Simulation summary

| Crystal | Symmetry | Case | Method | Strain energy per atom [meV per atom] | Uniaxial stress (+ tensile, − compressive) [GPa] |
|---|---|---|---|---|---|
| TiGeSi | No. 43 | +1% [010] uniaxial strain | MACE-MPA-0 (machine-learned potential) | 1.336 | 2.829 |